Relaxed structures from a DFT study of Ga on Al's site next to N on O's site in Al2O3 (R-3c)

They can include metastable forms, forms that only their symmetry keeps from distorting, and reference structures, such as a clean host or a free molecule. Many lattices were held, and may come from another functional. Learned potentials proposed many of the starting structures, and made any amorphous part.

A supercell with the defect (31 Al, 1 Ga, 1 N and 47 O atoms, charge +3), relaxed in r2SCAN:
80
Lattice="4.7596 8.2438 0 9.5191 0 0 4.7596 -2.7479 -8.6642" pbc="T T T"
Al 9.541 -0.039 -8.421
Al 14.277 0.007 -8.405
Al 16.505 4.134 -8.318
Al 11.942 4.241 -8.303
O 5.692 -1.365 -7.583
O 10.459 -1.395 -7.554
O 7.889 -0.093 -7.563
O 12.629 -0.124 -7.569
O 10.248 1.474 -7.582
O 14.987 1.508 -7.601
O 12.756 2.746 -7.643
O 8.047 2.805 -7.64
O 10.248 3.999 -7.633
O 17.401 5.572 -7.611
O 14.926 4.017 -7.547
O 12.651 5.669 -7.528
Al 7.117 1.392 -6.765
Al 11.908 1.367 -6.75
Al 9.523 5.513 -6.746
Al 14.274 5.512 -6.688
Al 7.119 -1.373 -6.236
Al 11.913 -1.39 -6.243
Al 14.26 2.735 -6.25
Al 9.537 2.801 -6.241
O 8.542 1.481 -5.475
O 6.4 2.633 -5.455
O 4.036 -1.491 -5.421
O 6.432 0.115 -5.401
O 11.216 0.079 -5.38
O 13.355 1.368 -5.426
O 11.157 2.609 -5.416
O 13.509 4.196 -5.419
O 8.781 4.252 -5.436
O 10.961 5.48 -5.432
O 8.783 -1.556 -5.337
O 15.712 5.509 -5.35
Ga 9.462 0.079 -4.745
Al 4.769 -0.006 -4.588
Al 7.14 4.099 -4.62
Al 11.851 4.101 -4.575
Al 7.126 1.378 -4.1
Al 11.937 1.379 -4.097
Al 14.221 5.287 -4.078
Al 9.503 5.496 -4.11
O 3.327 0.012 -3.254
O 7.914 2.837 -3.283
O 5.706 3.969 -3.311
O 10.428 4.127 -3.259
O 12.582 5.342 -3.267
O 8.143 -0.014 -3.229
O 5.514 1.227 -3.23
O 10.306 1.221 -3.221
O 12.623 2.848 -3.238
O 7.838 5.404 -3.245
O 10.237 6.974 -3.248
Al 11.883 6.846 -2.493
Al 4.747 2.699 -2.399
Al 9.543 2.797 -2.409
N 14.873 6.304 -2.392
Al 7.344 6.935 -2.341
Al 7.154 4.007 -2.033
Al 4.845 0.012 -1.913
Al 9.614 0.209 -1.878
Al 11.909 4.117 -1.924
O 13.796 6.739 -1.474
O 6.201 5.59 -1.363
O 6.538 -0.16 -1.083
O 1.723 -0.094 -1.052
O 4.069 1.463 -1.062
O 8.797 1.529 -1.056
O 6.234 2.734 -1.076
O 10.972 2.764 -1.08
O 4.038 3.989 -1.084
O 8.761 4.027 -1.11
O 11.235 5.649 -1.071
O 8.619 6.877 -1.046
Al 9.504 5.468 -0.251
Al 2.411 1.432 -0.216
Al 7.16 1.384 -0.215
Al 4.715 5.389 -0.13

A supercell with the defect (31 Al, 1 Ga, 1 N and 47 O atoms, charge +3), relaxed in HSE06:
80
Lattice="4.7596 8.2438 0 9.5191 0 0 4.7596 -2.7479 -8.6642" pbc="T T T"
Al 9.541 -0.04 -8.42
Al 14.277 0.007 -8.403
Al 16.503 4.135 -8.315
Al 11.943 4.242 -8.298
O 5.692 -1.366 -7.583
O 10.459 -1.396 -7.553
O 7.888 -0.093 -7.563
O 12.629 -0.124 -7.568
O 10.248 1.473 -7.582
O 14.986 1.508 -7.601
O 12.755 2.747 -7.642
O 8.047 2.806 -7.64
O 10.249 3.997 -7.633
O 17.4 5.572 -7.61
O 14.925 4.017 -7.546
O 12.652 5.67 -7.527
Al 7.117 1.392 -6.766
Al 11.908 1.368 -6.75
Al 9.522 5.513 -6.746
Al 14.275 5.513 -6.684
Al 7.119 -1.374 -6.234
Al 11.913 -1.389 -6.24
Al 14.259 2.737 -6.247
Al 9.537 2.802 -6.238
O 8.544 1.479 -5.475
O 6.401 2.632 -5.455
O 4.036 -1.491 -5.42
O 6.432 0.114 -5.401
O 11.21 0.079 -5.378
O 13.354 1.369 -5.425
O 11.158 2.61 -5.415
O 13.511 4.199 -5.416
O 8.782 4.252 -5.435
O 10.961 5.48 -5.431
O 8.786 -1.552 -5.335
O 15.713 5.509 -5.348
Ga 9.46 0.08 -4.752
Al 4.768 -0.005 -4.589
Al 7.14 4.098 -4.623
Al 11.852 4.102 -4.574
Al 7.125 1.378 -4.097
Al 11.936 1.38 -4.095
Al 14.226 5.287 -4.07
Al 9.502 5.495 -4.108
O 3.326 0.012 -3.254
O 7.915 2.836 -3.283
O 5.707 3.963 -3.312
O 10.429 4.128 -3.258
O 12.583 5.343 -3.266
O 8.144 -0.013 -3.231
O 5.514 1.226 -3.229
O 10.304 1.22 -3.221
O 12.622 2.849 -3.238
O 7.839 5.402 -3.245
O 10.235 6.975 -3.247
Al 11.883 6.848 -2.499
Al 4.746 2.697 -2.399
Al 9.544 2.799 -2.41
N 14.881 6.292 -2.379
Al 7.345 6.934 -2.344
Al 7.154 4.004 -2.034
Al 4.846 0.011 -1.911
Al 9.615 0.213 -1.877
Al 11.909 4.118 -1.922
O 13.82 6.734 -1.49
O 6.187 5.588 -1.377
O 6.539 -0.161 -1.082
O 1.724 -0.096 -1.052
O 4.07 1.463 -1.062
O 8.797 1.529 -1.054
O 6.234 2.733 -1.075
O 10.971 2.764 -1.08
O 4.036 3.987 -1.082
O 8.76 4.027 -1.11
O 11.236 5.651 -1.071
O 8.617 6.876 -1.046
Al 9.503 5.467 -0.252
Al 2.411 1.432 -0.217
Al 7.159 1.384 -0.214
Al 4.714 5.386 -0.128

A supercell with the defect (31 Al, 1 Ga, 1 N and 47 O atoms, charge +3), relaxed in PBEsol:
80
Lattice="4.7596 8.2438 0 9.5191 0 0 4.7596 -2.7479 -8.6642" pbc="T T T"
Al 9.54 -0.04 -8.417
Al 14.276 0.009 -8.404
Al 16.509 4.134 -8.316
Al 11.941 4.237 -8.308
O 5.693 -1.365 -7.585
O 10.461 -1.397 -7.555
O 7.889 -0.094 -7.559
O 12.628 -0.126 -7.568
O 10.246 1.472 -7.576
O 14.986 1.509 -7.601
O 12.756 2.742 -7.646
O 8.047 2.804 -7.631
O 10.245 3.997 -7.635
O 14.923 4.015 -7.55
O 17.403 5.573 -7.612
O 12.651 5.671 -7.531
Al 7.115 1.39 -6.766
Al 11.908 1.366 -6.751
Al 9.526 5.513 -6.748
Al 14.274 5.511 -6.689
Al 7.121 -1.372 -6.234
Al 11.915 -1.392 -6.241
Al 14.259 2.736 -6.25
Al 9.538 2.801 -6.236
O 8.543 1.477 -5.469
O 6.401 2.63 -5.455
O 4.039 -1.491 -5.42
O 6.434 0.116 -5.4
O 11.217 0.077 -5.375
O 13.354 1.368 -5.426
O 11.161 2.608 -5.416
O 13.51 4.201 -5.423
O 8.783 4.255 -5.435
O 10.961 5.481 -5.433
O 8.785 -1.554 -5.332
O 15.712 5.511 -5.349
Ga 9.466 0.077 -4.752
Al 4.77 -0.004 -4.589
Al 7.14 4.098 -4.623
Al 11.854 4.103 -4.578
Al 7.13 1.377 -4.096
Al 11.937 1.383 -4.096
Al 14.227 5.295 -4.072
Al 9.502 5.497 -4.107
O 3.331 0.019 -3.255
O 7.916 2.84 -3.285
O 5.708 3.967 -3.313
O 10.429 4.13 -3.258
O 12.581 5.343 -3.269
O 8.15 -0.013 -3.227
O 5.517 1.226 -3.228
O 10.306 1.223 -3.225
O 12.623 2.853 -3.239
O 7.832 5.405 -3.245
O 10.234 6.976 -3.246
Al 11.886 6.847 -2.495
Al 4.747 2.699 -2.4
Al 9.544 2.795 -2.413
N 14.867 6.295 -2.384
Al 7.335 6.941 -2.351
Al 7.153 4.01 -2.03
Al 4.845 0.01 -1.909
Al 9.611 0.207 -1.882
Al 11.908 4.117 -1.923
O 13.791 6.73 -1.479
O 6.191 5.591 -1.364
O 6.542 -0.161 -1.084
O 1.72 -0.097 -1.055
O 4.069 1.463 -1.062
O 8.794 1.532 -1.058
O 6.231 2.737 -1.074
O 10.97 2.764 -1.08
O 4.037 3.987 -1.082
O 8.761 4.027 -1.11
O 11.238 5.65 -1.07
O 8.615 6.878 -1.046
Al 9.506 5.469 -0.255
Al 2.409 1.43 -0.219
Al 7.158 1.385 -0.217
Al 4.712 5.387 -0.126

A supercell with the defect (31 Al, 1 Ga, 1 N and 47 O atoms, charge +3), relaxed in RPBE:
80
Lattice="4.7596 8.2438 0 9.5191 0 0 4.7596 -2.7479 -8.6642" pbc="T T T"
Al 9.541 -0.04 -8.417
Al 14.276 0.009 -8.405
Al 16.51 4.134 -8.319
Al 11.941 4.235 -8.31
O 5.69 -1.364 -7.585
O 10.457 -1.397 -7.553
O 7.892 -0.091 -7.558
O 12.631 -0.123 -7.569
O 10.249 1.469 -7.577
O 14.989 1.505 -7.602
O 12.752 2.741 -7.649
O 8.044 2.804 -7.634
O 10.247 4 -7.636
O 14.925 4.019 -7.551
O 17.407 5.569 -7.615
O 12.653 5.667 -7.532
Al 7.116 1.392 -6.766
Al 11.91 1.366 -6.751
Al 9.527 5.512 -6.749
Al 14.274 5.51 -6.69
Al 14.259 2.735 -6.251
Al 7.12 -1.374 -6.235
Al 11.917 -1.395 -6.243
Al 9.538 2.802 -6.237
O 8.545 1.482 -5.469
O 6.398 2.635 -5.456
O 4.038 -1.488 -5.422
O 6.433 0.112 -5.399
O 11.225 0.072 -5.374
O 13.36 1.368 -5.427
O 11.159 2.61 -5.416
O 13.507 4.194 -5.424
O 8.779 4.252 -5.436
O 10.964 5.479 -5.434
O 8.778 -1.56 -5.331
O 15.714 5.514 -5.346
Ga 9.469 0.073 -4.751
Al 4.77 -0.004 -4.589
Al 7.139 4.098 -4.623
Al 11.852 4.102 -4.578
Al 7.13 1.377 -4.096
Al 11.939 1.383 -4.096
Al 14.224 5.293 -4.074
Al 9.5 5.497 -4.107
O 3.326 0.018 -3.255
O 7.918 2.837 -3.285
O 5.704 3.967 -3.312
O 10.424 4.13 -3.259
O 12.581 5.346 -3.269
O 8.142 -0.011 -3.223
O 5.518 1.229 -3.228
O 10.311 1.226 -3.22
O 12.624 2.849 -3.238
O 7.832 5.41 -3.247
O 10.235 6.972 -3.246
Al 11.883 6.848 -2.494
Al 4.746 2.699 -2.399
Al 9.544 2.795 -2.412
N 14.869 6.304 -2.392
Al 7.335 6.943 -2.349
Al 7.155 4.011 -2.03
Al 4.845 0.01 -1.909
Al 9.611 0.208 -1.88
Al 11.908 4.118 -1.923
O 13.782 6.737 -1.468
O 6.201 5.589 -1.353
O 6.538 -0.157 -1.084
O 1.719 -0.092 -1.055
O 4.068 1.459 -1.061
O 8.792 1.529 -1.058
O 6.235 2.738 -1.074
O 10.974 2.765 -1.079
O 4.034 3.99 -1.082
O 8.759 4.031 -1.11
O 11.234 5.647 -1.071
O 8.619 6.879 -1.048
Al 9.507 5.469 -0.257
Al 2.41 1.431 -0.218
Al 7.158 1.385 -0.218
Al 4.713 5.388 -0.126
